1. Cl diffusion along the Σ19 (116)[1-10] symmetric tilt grain boundary in bcc Mo: r²SCAN (remark: this method missed its lab check) energy change on segregation from the lowest-energy site in bulk Mo (negative if energetically favourable) -3.20 eV